## ligand redistribution Co(CH2CHCH2)(CO)3(g) + SiCl4(g) → CoCl(CO)3(g) + SiCl3CH2CHCH2(g)
ωB97M-V//ωB97X-D3(BJ) results
remark: not checked against measurements
ΔH_TS (T = 298 K, triplet, step 2/2, rel. to separated reactants): 50.4 kJ mol⁻¹